According to r²SCAN, Pd₄B (space group No. 15) has a Fermi-level DOS projected onto Pd 4d orbitals (per eV per Pd atom) of 0.21 and a Fermi-level DOS projected onto B 2p orbitals (per eV per B atom) of 0.14.
At the r2SCAN+rVV10 level, Ba₂GeBi₅ (space group No. 107) shows a Fermi-level DOS projected onto Ba 5d orbitals (per eV per Ba atom) of 0.43, a Fermi-level DOS projected onto Ge 4s orbitals (per eV per Ge atom) of 0.047, a Fermi-level DOS projected onto Ge 4p orbitals (per eV per Ge atom) of 0.41, a Fermi-level DOS projected onto Bi 6s orbitals (per eV per Bi atom) of 0.058 and a Fermi-level DOS projected onto Bi 6p orbitals (per eV per Bi atom) of 0.67.
At the r²SCAN level, Pt₂Sr₅ (space group No. 15) shows a Fermi-level DOS projected onto Sr 4d orbitals (per eV per Sr atom) of 0.52 and a Fermi-level DOS projected onto Pt 5d orbitals (per eV per Pt atom) of 0.091.
At the r²SCAN level, GaTi₂ScC (space group No. 123) shows a Fermi-level DOS projected onto Sc 3d orbitals (per eV per Sc atom) of 0.46, a Fermi-level DOS projected onto Ti 3d orbitals (per eV per Ti atom) of 1.09, a Fermi-level DOS projected onto Ga 4s orbitals (per eV per Ga atom) of 0.002, a Fermi-level DOS projected onto Ga 4p orbitals (per eV per Ga atom) of 0.014 and a Fermi-level DOS projected onto C 2p orbitals (per eV per C atom) of 0.045.
At the r²SCAN level, Sc2Ni3Si2 (space group Pbam) shows a Fermi-level DOS projected onto Sc 3d orbitals (per eV per Sc atom) of 0.31, a Fermi-level DOS projected onto Ni 3d orbitals (per eV per Ni atom) of 0.27 and a Fermi-level DOS projected onto Si 3p orbitals (per eV per Si atom) of 0.23.
According to r²SCAN, BaIn2Sn3 (space group C2/m) has a Fermi-level DOS projected onto Ba 5d orbitals (per eV per Ba atom) of 0.32, a Fermi-level DOS projected onto In 5s orbitals (per eV per In atom) of 0.10, a Fermi-level DOS projected onto In 5p orbitals (per eV per In atom) of 0.27, a Fermi-level DOS projected onto Sn 5s orbitals (per eV per Sn atom) of 0.068 and a Fermi-level DOS projected onto Sn 5p orbitals (per eV per Sn atom) of 0.36.
At the r²SCAN level, Mo₅W₂ (space group No. 166) shows a Fermi-level DOS projected onto W 5d orbitals (per eV per W atom) of 0.40 and a Fermi-level DOS projected onto Mo 4d orbitals (per eV per Mo atom) of 0.45.
According to r²SCAN, In₂Pd₉Y (space group No. 123) has a Fermi-level DOS projected onto Y 4d orbitals (per eV per Y atom) of 0.37, a Fermi-level DOS projected onto Pd 4d orbitals (per eV per Pd atom) of 0.65, a Fermi-level DOS projected onto In 5s orbitals (per eV per In atom) of 0.17 and a Fermi-level DOS projected onto In 5p orbitals (per eV per In atom) of 0.18.
According to r²SCAN, Al₄IrCeSi₂ (space group No. 123) has a Fermi-level DOS projected onto Ce 5d orbitals (per eV per Ce atom) of 0.30, a Fermi-level DOS projected onto Ce 4f orbitals (per eV per Ce atom) of 0.92, a Fermi-level DOS projected onto Ir 5d orbitals (per eV per Ir atom) of 0.056, a Fermi-level DOS projected onto Al 3p orbitals (per eV per Al atom) of 0.14 and a Fermi-level DOS projected onto Si 3p orbitals (per eV per Si atom) of 0.15.
According to r²SCAN, Mg14CuSn (space group P-6m2) has a Fermi-level DOS projected onto Cu 3d orbitals (per eV per Cu atom) of 0.068, a Fermi-level DOS projected onto Sn 5s orbitals (per eV per Sn atom) of 0.050 and a Fermi-level DOS projected onto Sn 5p orbitals (per eV per Sn atom) of 0.52.
According to r2SCAN+rVV10, ScCu₂Bi₂O₄Te₂ (space group No. 139) has a Fermi-level DOS projected onto Bi 6s orbitals (per eV per Bi atom) of 0.018, a Fermi-level DOS projected onto Bi 6p orbitals (per eV per Bi atom) of 0.038, a Fermi-level DOS projected onto Cu 3d orbitals (per eV per Cu atom) of 0.18, a Fermi-level DOS projected onto Sc 3d orbitals (per eV per Sc atom) of 0.008, a Fermi-level DOS projected onto O 2p orbitals (per eV per O atom) of 0.017 and a Fermi-level DOS projected onto Te 5s orbitals (per eV per Te atom) of 0.015.
At the r²SCAN level, InZnTiHf (space group No. 99) shows a Fermi-level DOS projected onto Hf 5d orbitals (per eV per Hf atom) of 0.89, a Fermi-level DOS projected onto Ti 3d orbitals (per eV per Ti atom) of 0.70, a Fermi-level DOS projected onto Zn 3d orbitals (per eV per Zn atom) of 0.016, a Fermi-level DOS projected onto In 5s orbitals (per eV per In atom) of 0.012 and a Fermi-level DOS projected onto In 5p orbitals (per eV per In atom) of 0.13.
At the r²SCAN level, GaZn₂AuSr (space group No. 44) shows a Fermi-level DOS projected onto Sr 4d orbitals (per eV per Sr atom) of 0.81, a Fermi-level DOS projected onto Au 5d orbitals (per eV per Au atom) of 0.095, a Fermi-level DOS projected onto Zn 3d orbitals (per eV per Zn atom) of 0.010, a Fermi-level DOS projected onto Ga 4s orbitals (per eV per Ga atom) of 0.053 and a Fermi-level DOS projected onto Ga 4p orbitals (per eV per Ga atom) of 0.72.
According to r²SCAN, Sn₂La₅Si₂ (space group No. 64) has a Fermi-level DOS projected onto La 5d orbitals (per eV per La atom) of 0.46, a Fermi-level DOS projected onto La 4f orbitals (per eV per La atom) of 0.036, a Fermi-level DOS projected onto Sn 5s orbitals (per eV per Sn atom) of 0.006, a Fermi-level DOS projected onto Sn 5p orbitals (per eV per Sn atom) of 0.12 and a Fermi-level DOS projected onto Si 3p orbitals (per eV per Si atom) of 0.065.
At the r²SCAN level, Nb5Mo4Ni (space group P4/mmm) shows a Fermi-level DOS projected onto Nb 4d orbitals (per eV per Nb atom) of 0.62, a Fermi-level DOS projected onto Mo 4d orbitals (per eV per Mo atom) of 0.61 and a Fermi-level DOS projected onto Ni 3d orbitals (per eV per Ni atom) of 0.81.
According to r²SCAN, ZnSc₃N (space group No. 221) has a Fermi-level DOS projected onto Sc 3d orbitals (per eV per Sc atom) of 0.34, a Fermi-level DOS projected onto Zn 3d orbitals (per eV per Zn atom) of 0.008 and a Fermi-level DOS projected onto N 2p orbitals (per eV per N atom) of 0.006.
At the r2SCAN+rVV10 level, Tm2Te5 (space group Cmcm) shows a Fermi-level DOS projected onto Tm 5d orbitals (per eV per Tm atom) of 0.038, a Fermi-level DOS projected onto Te 5s orbitals (per eV per Te atom) of 0.014 and a Fermi-level DOS projected onto Te 5p orbitals (per eV per Te atom) of 0.18.
According to r²SCAN, IrNi₃ (space group No. 12) has a Fermi-level DOS projected onto Ni 3d orbitals (per eV per Ni atom) of 0.99 and a Fermi-level DOS projected onto Ir 5d orbitals (per eV per Ir atom) of 0.87.
At the r²SCAN level, CrIr2 (space group Pnma) shows a Fermi-level DOS projected onto Cr 3d orbitals (per eV per Cr atom) of 0.38 and a Fermi-level DOS projected onto Ir 5d orbitals (per eV per Ir atom) of 0.37.
According to r²SCAN, Mn₂CrV (space group No. 225) has a Fermi-level DOS projected onto V 3d orbitals (per eV per V atom) of 0.23, a Fermi-level DOS projected onto Cr 3d orbitals (per eV per Cr atom) of 0.31 and a Fermi-level DOS projected onto Mn 3d orbitals (per eV per Mn atom) of 0.13.
According to r²SCAN, Ga₂Ag₃Sr (space group No. 12) has a Fermi-level DOS projected onto Sr 4d orbitals (per eV per Sr atom) of 0.51, a Fermi-level DOS projected onto Ag 4d orbitals (per eV per Ag atom) of 0.069, a Fermi-level DOS projected onto Ga 4s orbitals (per eV per Ga atom) of 0.044 and a Fermi-level DOS projected onto Ga 4p orbitals (per eV per Ga atom) of 0.71.
At the r²SCAN level, PdCrV₂ (space group No. 123) shows a Fermi-level DOS projected onto V 3d orbitals (per eV per V atom) of 1.32, a Fermi-level DOS projected onto Cr 3d orbitals (per eV per Cr atom) of 0.30 and a Fermi-level DOS projected onto Pd 4d orbitals (per eV per Pd atom) of 0.37.
According to r²SCAN, Rh₃TiSc₂ (space group No. 65) has a Fermi-level DOS projected onto Sc 3d orbitals (per eV per Sc atom) of 0.42, a Fermi-level DOS projected onto Ti 3d orbitals (per eV per Ti atom) of 1.23 and a Fermi-level DOS projected onto Rh 4d orbitals (per eV per Rh atom) of 0.57.
At the r²SCAN level, Al₂Cu₂Ba (space group No. 139) shows a Fermi-level DOS projected onto Ba 5d orbitals (per eV per Ba atom) of 0.59, a Fermi-level DOS projected onto Cu 3d orbitals (per eV per Cu atom) of 0.089 and a Fermi-level DOS projected onto Al 3p orbitals (per eV per Al atom) of 0.60.
According to r²SCAN, Re₄Zr₉P (space group No. 194) has a Fermi-level DOS projected onto Zr 4d orbitals (per eV per Zr atom) of 1.01, a Fermi-level DOS projected onto Re 5d orbitals (per eV per Re atom) of 0.54 and a Fermi-level DOS projected onto P 3p orbitals (per eV per P atom) of 0.067.
At the r²SCAN level, Ru2CrSn (space group Fm-3m) shows a Fermi-level DOS projected onto Ru 4d orbitals (per eV per Ru atom) of 0.042, a Fermi-level DOS projected onto Cr 3d orbitals (per eV per Cr atom) of 0.065, a Fermi-level DOS projected onto Sn 5s orbitals (per eV per Sn atom) of 0.00 and a Fermi-level DOS projected onto Sn 5p orbitals (per eV per Sn atom) of 0.003.
At the r²SCAN level, In₂AuCuPd₂Zr₂ (space group No. 115) shows a Fermi-level DOS projected onto Zr 4d orbitals (per eV per Zr atom) of 0.81, a Fermi-level DOS projected onto Pd 4d orbitals (per eV per Pd atom) of 0.19, a Fermi-level DOS projected onto Cu 3d orbitals (per eV per Cu atom) of 0.099, a Fermi-level DOS projected onto Au 5d orbitals (per eV per Au atom) of 0.13, a Fermi-level DOS projected onto In 5s orbitals (per eV per In atom) of 0.018 and a Fermi-level DOS projected onto In 5p orbitals (per eV per In atom) of 0.29.
At the r²SCAN level, In₅Ir₃La₂ (space group No. 36) shows a Fermi-level DOS projected onto La 5d orbitals (per eV per La atom) of 0.60, a Fermi-level DOS projected onto La 4f orbitals (per eV per La atom) of 0.086, a Fermi-level DOS projected onto Ir 5d orbitals (per eV per Ir atom) of 0.44, a Fermi-level DOS projected onto In 5s orbitals (per eV per In atom) of 0.045 and a Fermi-level DOS projected onto In 5p orbitals (per eV per In atom) of 0.38.
According to r²SCAN, Pt₄Pd₃Ru (space group No. 139) has a Fermi-level DOS projected onto Ru 4d orbitals (per eV per Ru atom) of 1.27, a Fermi-level DOS projected onto Pd 4d orbitals (per eV per Pd atom) of 1.35 and a Fermi-level DOS projected onto Pt 5d orbitals (per eV per Pt atom) of 1.20.
According to r2SCAN+U+rVV10, Co₂Cs₃Cl₈ (space group No. 166) has a Fermi-level DOS projected onto Co 3d orbitals (per eV per Co atom) of 2.46 and a Fermi-level DOS projected onto Cl 3p orbitals (per eV per Cl atom) of 0.41.
According to r²SCAN, YNa₃F₇ (space group No. 8) has a Fermi-level DOS projected onto Y 4d orbitals (per eV per Y atom) of 0.003 and a Fermi-level DOS projected onto F 2p orbitals (per eV per F atom) of 0.10.
According to r2SCAN+rVV10, Ba4AgI2Br (space group P2/m) has a Fermi-level DOS projected onto Ag 4d orbitals (per eV per Ag atom) of 0.040, a Fermi-level DOS projected onto Ba 5d orbitals (per eV per Ba atom) of 0.81, a Fermi-level DOS projected onto I 5p orbitals (per eV per I atom) of 0.050 and a Fermi-level DOS projected onto Br 4p orbitals (per eV per Br atom) of 0.031.